Within r²SCAN+rVV10, NaBr(100) deposited on Ba3P4(110) is found to have a work of separation per unit area of 0.359 J/m2, a minimum interfacial distance of 2.83 angstrom and an interface dipole Δ of 0.349 eV.

P41212 SiO2(100) on Pbcn MgNb2O6(010) was studied in r²SCAN+rVV10 with HSE06 band edges, where its hole barrier from the film into the substrate equals 0.125 eV and its electron barrier from the substrate into the film equals 2.50 eV.

the Si1−xGex (x = 0.0625)/Si1−xSnx (x = 0.125) heterojunction, strained to Si0.625Ge0.375 (001) was studied in HSE06 + SOC, where its electron barrier from the first layer into the second layer equals 0.157 eV, its hole barrier from the first layer into the second layer equals -0.266 eV, its calculated band gap E_g of the first layer equals 0.892 eV and its calculated band gap E_g of the second layer equals 0.783 eV.

Within r²SCAN+rVV10, SiO2(101) (I-42d) deposited on MgTiO3(0001) is found to have a minimum interfacial distance of 1.94 angstrom.

Sc2NbWC3H (R3m) was studied in r2SCAN, where its cell volume per atom equals 11 Å3/atom.

Within r²SCAN+rVV10, hexagonal NbN(10-12) deposited on CaO(100) (remark: this method failed a lab check: work of separation) is found to have a work of separation per unit area of 1.55 J/m2.

Within r2SCAN, γ-TiAl (P4/mmm) is found to have a crystallographic density D_x of 3.86 g/cc, a decomposition energy ΔE_d (compound minus competing phases) of -22 meV atom⁻¹, a cohesive energy of 4.58 eV/atom and a DOS at the Fermi level of 0.76 per eV per atom. In experiments on TiAl (L1_0, P4/mmm), the cohesive energy is 4.51 eV per atom. In experiments on TiAl (γ, tetragonal, P4/mmm), the density is 3.84 g/cm³.

Ta3CoB5 (P-62m) was studied in r2SCAN, where its crystallographic density D_x equals 12.31 g/cc, its decomposition energy ΔE_d (compound minus competing phases) equals 88 meV atom⁻¹, its cohesive energy equals 7.25 eV/atom and its DOS at the Fermi level equals 0.30 per eV per atom.

Pt(100) deposited on TaON(111) was studied in r²SCAN+rVV10 (remark: this method failed a lab check: work of separation), where its work of separation per unit area equals 2.09 J/m2.

Within r²SCAN+rVV10 with HSE06 band edges, a film of LiCl(100) on ScAlN2(100) [wurtzite (11-20)], lattice match 3 is found to have a hole barrier from the film into the substrate of -3.59 eV and an electron barrier from the substrate into the film of 0.0969 eV.

Within r²SCAN+rVV10, CaF2(111) deposited on Ag3PSe4(010) is found to have a work of separation per unit area of 0.333 J/m2, a minimum interfacial distance of 2.56 angstrom and an interface dipole Δ of -0.329 eV.

a-Al2O3 covered by AlSi3 was studied in r2SCAN (remark: a learned potential made the glass; this method failed a lab check: effective work function on HfO₂), where its Φ_m,eff equals 3.81 eV.

SrSn(001) deposited on KCl(100) was studied in r²SCAN+rVV10, where its minimum interfacial distance equals 3.00 angstrom and its interface dipole Δ equals 1.28 eV.

Within r²SCAN+rVV10, F-43m GaP(110) on Pm-3m LaAlO3(110) is found to have a work of separation per unit area of 1.57 J/m2, a minimum interfacial distance of 1.96 angstrom and an interface dipole Δ of 1.70 eV.

the AlxGa1−xAs (x = 0.0625)/In0.1875Ga0.8125As0.75Sb0.25 heterojunction, strained to GaAs (001) was studied in HSE06 + SOC, where its electron barrier from the first layer into the second layer equals -0.150 eV, its hole barrier from the first layer into the second layer equals -0.498 eV, its calculated band gap E_g of the first layer equals 1.37 eV and its calculated band gap E_g of the second layer equals 0.726 eV.

Within r²SCAN+rVV10, CuS2(100) deposited on InTe(100) is found to have a work of separation per unit area of 0.436 J/m2, a minimum interfacial distance of 2.76 angstrom and a contact potential across the interface of 0.717 eV.